DFT results

Formula  Space group  Case  Theory  Remark  Result
amorphous Al$_{2}$O$_{3}$ with 7.2 OH groups/nm²  -  C atom (bonded to 3 H and Si; one of 3 alike) of intact adsorbed SiMe3(OMe), coverage 0.90 per nm²  PBEsol ΔSCF on r2SCAN+rVV10 geometries  not checked against measurements; one small patch, and a learned potential made the glass; the surface is metastable, as it has a lower form  core-level C 1s binding-energy shift (relative to C bonded to 3 H and Si in gaseous SiMe3(OMe)) -0.05 eV
amorphous SiO2 with 4.1 OH per nm²  -  C atom (in C2H6HfO2; bonded to 3 H and O; 3.2 Å above the adsorbate-free surface's top heavy atom) of the adsorbed product of the step O-H* + O-Hf(OMe)3* → (O)2Hf(OMe)2* + MeOH (earlier: Hf(OMe)4 monomer binds at O-H and loses OMe as MeOH), coverage 0.69 per nm²  PBEsol ΔSCF on r2SCAN+rVV10 geometries  not checked against measurements; one small patch, and a learned potential made the glass; the surface is metastable, as it has a lower form; the product may have lower forms  C 1s core-electron binding energy shift (ΔCEBE) from C bonded to 3 H and O in an isolated Hf(OMe)4 molecule 0.33 eV
AlN (10$\bar{1}$0) face with all top aluminum sites singly occupied by NH$_{2}$ and all top nitrogen sites singly occupied by hydrogen  -  C atom (in C4H10AlO; bonded to 3 H and C; one of 2 alike) of the adsorbed product of the step N-H* + AlMe2(OiPr) → N-AlMe(OiPr)* + CH4, coverage 1.08 per nm²  r2SCAN ΔSCF on r2SCAN+rVV10 geometries  not checked against measurements; the product may have lower forms  C 1s binding energy shift relative to C bonded to 3 H and C in gas-phase AlMe2(OiPr) -1.03 eV; initial-state part of the C 1s shift (relative to C bonded to 3 H and C in gaseous AlMe2(OiPr)) 0.06 eV; final-state (screening) part of the C 1s shift (relative to C bonded to 3 H and C in gaseous AlMe2(OiPr)) -1.09 eV
bare CoSi2(111), ending in a Si-Co-Si trilayer  -  C atom (in C3H10AlN; bonded to 3 H and N; one of 3 alike) of reacted AlH3(NMe3) (split into C3H11AlN (on Co and Si) and H (on Co)), coverage 0.91 per nm²  r2SCAN ΔSCF on r2SCAN+rVV10 geometries  not checked against measurements; other products may be lower; the hole is probably overscreened in this small cell  core-level C 1s binding-energy shift (relative to C bonded to 3 H and N in gaseous AlH3(NMe3), after adding the adsorbate-free surface's work function) -0.07 eV; final-state (screening) part of the C 1s shift (relative to C bonded to 3 H and N in gaseous AlH3(NMe3), after adding the adsorbate-free surface's work function) -1.67 eV
adsorbate-free Ru(0001)  -  C atom (in CH3; bonded to 3 H, and to 3 Ru of the surface) of reacted ZnMe2 (split into CH3Zn (on Ru) and CH3 (on Ru)), coverage 0.99 per nm²  PBEsol ΔSCF on r2SCAN+rVV10 geometries  not checked against measurements; other products may be lower  core-level C 1s binding-energy shift (relative to C bonded to 3 H and Zn in gaseous ZnMe2, after adding the adsorbate-free surface's work function) -0.30 eV
bare W(110)  -  C atom (bonded to H and 2 C, and to W of the surface) of intact adsorbed acetylacetone (enol), coverage 0.88 per nm²  RPBE ΔSCF on r2SCAN+rVV10 geometries  not checked against measurements  core-level C 1s binding-energy shift (relative to C bonded to H and 2 C in gaseous Hacac, after adding the adsorbate-free surface's work function) -1.26 eV
monoclinic HfO2  P21/c  C on O's site, charge +4, on the O site with 3 Hf at 2.04 to 2.14 Å, atom: C with 2 O at 1.31 to 1.33 Å and 2 Hf at 2.38 to 2.62 Å, part of the defect  PBEsol ΔSCF on r2SCAN geometries  such values missed their lab check; less sure, as charge may have moved towards the hole  C 1s core-level shift with respect to the carbon interstitial in the +4 charge state -2.91 eV
O-covered Ir(111) (0.25 ML, fcc sites, 2×2)  -  C atom (in C3H9Si; bonded to 3 H and Si; one of 3 alike) of reacted SiMe3Cl (split into C3H9Si (on O) and Cl (on Ir)), coverage 0.98 per nm²  PBEsol ΔSCF on r2SCAN+rVV10 geometries  not checked against measurements; other products may be lower  C 1s core-level shift relative to C bonded to 3 H and Si in gas-phase SiMe3Cl (adsorbate-free surface's work function added) -1.08 eV